Calculated properties

When gaseous Cu(thd)2⁺ (triplet, cation of: bis(2,2,6,6-tetramethyl-3,5-heptanedionato)copper) is calculated with ωB97X-D3(BJ) (remark: a ground state's spin is unsure), the Hirshfeld charge on the Cu atom is 0.67 e, the least positive Hirshfeld charge on one 2,2,6,6-tetramethyl-3,5-heptanedionato ligand is -0.14 e, the most positive Hirshfeld charge on one 2,2,6,6-tetramethyl-3,5-heptanedionato ligand is 0.47 e, the Hirshfeld spin population on the Cu atom is 0.68, the lowest Hirshfeld spin population on one 2,2,6,6-tetramethyl-3,5-heptanedionato ligand is 0.26 and the highest Hirshfeld spin population on one 2,2,6,6-tetramethyl-3,5-heptanedionato ligand is 1.06.